Computed values

* GdFeO3-type SmTiO3, 300 K: r2SCAN+U cubic anharmonic force as a percentage of the harmonic force at classical thermal displacements 14, percentage share of four-phonon interactions in the scattering of heat-conducting phonons 5, 100 × κC/(κP + κC) 8
* BaY2O4 (Fd-3m), at 600 K: r²SCAN cubic anharmonic force as a percentage of the harmonic force at classical thermal displacements 22, percentage share of four-phonon interactions in the scattering of heat-conducting phonons 6, 100 × κC/(κP + κC) 13
* Rb3P6N11 (P4132), at 600 K: r²SCAN cubic anharmonic force as a percentage of the harmonic force at classical thermal displacements 17, percentage share of four-phonon interactions in the scattering of heat-conducting phonons 9, 100 × κC/(κP + κC) 42
* tetragonal AgZn2GaTe4 (I-42m, no. 121), 300 K: r2SCAN+rVV10 cubic anharmonic force as a percentage of the harmonic force at classical thermal displacements 22, percentage share of four-phonon interactions in the scattering of heat-conducting phonons 21, 100 × κC/(κP + κC) 2
* r-BN, 300 K: r2SCAN+rVV10 cubic anharmonic force as a percentage of the harmonic force at classical thermal displacements 9, percentage share of four-phonon interactions in the scattering of heat-conducting phonons 8, 100 × κC/(κP + κC) 0.00
* monoclinic NiSiO3 (C2/c, no. 15), 600 K: r2SCAN+U cubic anharmonic force as a percentage of the harmonic force at classical thermal displacements 19, percentage share of four-phonon interactions in the scattering of heat-conducting phonons 20, 100 × κC/(κP + κC) 26
* rhombohedral CaSc2TiO6 (R3, no. 146), 600 K: r²SCAN cubic anharmonic force as a percentage of the harmonic force at classical thermal displacements 20, percentage share of four-phonon interactions in the scattering of heat-conducting phonons 8, 100 × κC/(κP + κC) 24
* trigonal Ba3Fe2NbO9 (P-3m1, no. 164), 300 K: r2SCAN+U cubic anharmonic force as a percentage of the harmonic force at classical thermal displacements 17, percentage share of four-phonon interactions in the scattering of heat-conducting phonons 7, 100 × κC/(κP + κC) 22
* rhombohedral GaTe (R-3m, no. 166), 600 K: r2SCAN+rVV10 cubic anharmonic force as a percentage of the harmonic force at classical thermal displacements 26, percentage share of four-phonon interactions in the scattering of heat-conducting phonons 20, 100 × κC/(κP + κC) 1
* orthorhombic CaY2S4 (Pnma, no. 62), 300 K: r²SCAN cubic anharmonic force as a percentage of the harmonic force at classical thermal displacements 18, percentage share of four-phonon interactions in the scattering of heat-conducting phonons 5, 100 × κC/(κP + κC) 8
* sulvanite Cu3VS4 (P-43m), at 600 K: r²SCAN cubic anharmonic force as a percentage of the harmonic force at classical thermal displacements 26, percentage share of four-phonon interactions in the scattering of heat-conducting phonons 20, 100 × κC/(κP + κC) 4
* cubic TiMnIrGe (F-43m, no. 216), 600 K: r²SCAN cubic anharmonic force as a percentage of the harmonic force at classical thermal displacements 17, percentage share of four-phonon interactions in the scattering of heat-conducting phonons 7, 100 × κC/(κP + κC) 2
* MnP-type PtGe, 600 K: r²SCAN cubic anharmonic force as a percentage of the harmonic force at classical thermal displacements 29, percentage share of four-phonon interactions in the scattering of heat-conducting phonons 20, 100 × κC/(κP + κC) 12
* orthorhombic Y3O2F5 (Pnma, no. 62), 600 K: r²SCAN cubic anharmonic force as a percentage of the harmonic force at classical thermal displacements 20, percentage share of four-phonon interactions in the scattering of heat-conducting phonons 21, 100 × κC/(κP + κC) 43
* orthorhombic BaP10 (Cmc21, no. 36), 600 K: r²SCAN cubic anharmonic force as a percentage of the harmonic force at classical thermal displacements 22, percentage share of four-phonon interactions in the scattering of heat-conducting phonons 19, 100 × κC/(κP + κC) 16
* monoclinic Sr2ZnBiP (P21/m, no. 11), 600 K: r2SCAN+rVV10 cubic anharmonic force as a percentage of the harmonic force at classical thermal displacements 30, percentage share of four-phonon interactions in the scattering of heat-conducting phonons 16, 100 × κC/(κP + κC) 12
* hexagonal In2S3 (P61, no. 169), 600 K: r2SCAN+rVV10 cubic anharmonic force as a percentage of the harmonic force at classical thermal displacements 26, percentage share of four-phonon interactions in the scattering of heat-conducting phonons 15, 100 × κC/(κP + κC) 20
* rhombohedral YOCl (R-3m, no. 166), 300 K: r2SCAN+rVV10 cubic anharmonic force as a percentage of the harmonic force at classical thermal displacements 15, percentage share of four-phonon interactions in the scattering of heat-conducting phonons 4, 100 × κC/(κP + κC) 1
* tetragonal Ag2CuPTe4 (I-4, no. 82), 300 K: r2SCAN+rVV10 cubic anharmonic force as a percentage of the harmonic force at classical thermal displacements 26, percentage share of four-phonon interactions in the scattering of heat-conducting phonons 25, 100 × κC/(κP + κC) 23
* rhombohedral Rb2Pt(IO3)6 (R-3, no. 148), 300 K: r²SCAN cubic anharmonic force as a percentage of the harmonic force at classical thermal displacements 16, percentage share of four-phonon interactions in the scattering of heat-conducting phonons 10, 100 × κC/(κP + κC) 23
* KYO2 (R-3m), at 300 K: r²SCAN cubic anharmonic force as a percentage of the harmonic force at classical thermal displacements 17, percentage share of four-phonon interactions in the scattering of heat-conducting phonons 8, 100 × κC/(κP + κC) 2
* thiospinel ZnCo2S4, 600 K: r²SCAN cubic anharmonic force as a percentage of the harmonic force at classical thermal displacements 19, percentage share of four-phonon interactions in the scattering of heat-conducting phonons 9, 100 × κC/(κP + κC) 3
* BaSrMgTe3 (Pnma), at 600 K: r2SCAN+rVV10 cubic anharmonic force as a percentage of the harmonic force at classical thermal displacements 30, percentage share of four-phonon interactions in the scattering of heat-conducting phonons 19, 100 × κC/(κP + κC) 33
* cubic ThNiSn (F-43m, no. 216), 600 K: r²SCAN cubic anharmonic force as a percentage of the harmonic force at classical thermal displacements 19, percentage share of four-phonon interactions in the scattering of heat-conducting phonons 13, 100 × κC/(κP + κC) 4
* Zn2MnSbO6 (P1), at 600 K: r2SCAN+U cubic anharmonic force as a percentage of the harmonic force at classical thermal displacements 21, percentage share of four-phonon interactions in the scattering of heat-conducting phonons 17, 100 × κC/(κP + κC) 23
* monoclinic Ba2ZnBiP (P21/m, no. 11), 300 K: r2SCAN+rVV10 cubic anharmonic force as a percentage of the harmonic force at classical thermal displacements 22, percentage share of four-phonon interactions in the scattering of heat-conducting phonons 11, 100 × κC/(κP + κC) 4
* YbPO4 (I41/a), at 600 K: r²SCAN cubic anharmonic force as a percentage of the harmonic force at classical thermal displacements 18, percentage share of four-phonon interactions in the scattering of heat-conducting phonons 7, 100 × κC/(κP + κC) 11
* monoclinic Sr2Cu(PO4)2 (C2/m, no. 12), 600 K: r²SCAN cubic anharmonic force as a percentage of the harmonic force at classical thermal displacements 20, percentage share of four-phonon interactions in the scattering of heat-conducting phonons 23, 100 × κC/(κP + κC) 24
* monoclinic AuPS2 (Pm, no. 6), 600 K: r2SCAN+rVV10 cubic anharmonic force as a percentage of the harmonic force at classical thermal displacements 24, percentage share of four-phonon interactions in the scattering of heat-conducting phonons 23, 100 × κC/(κP + κC) 2
* tetragonal MgCoCr4O8 (I-4m2, no. 119), 600 K: r2SCAN+U cubic anharmonic force as a percentage of the harmonic force at classical thermal displacements 21, percentage share of four-phonon interactions in the scattering of heat-conducting phonons 7, 100 × κC/(κP + κC) 2
* Y2ZnTiO6 (R3), at 300 K: r²SCAN cubic anharmonic force as a percentage of the harmonic force at classical thermal displacements 16, percentage share of four-phonon interactions in the scattering of heat-conducting phonons 7, 100 × κC/(κP + κC) 9
* rhombohedral K2Hf3OF12 (R-3m, no. 166), 300 K: r²SCAN cubic anharmonic force as a percentage of the harmonic force at classical thermal displacements 15, percentage share of four-phonon interactions in the scattering of heat-conducting phonons 8, 100 × κC/(κP + κC) 28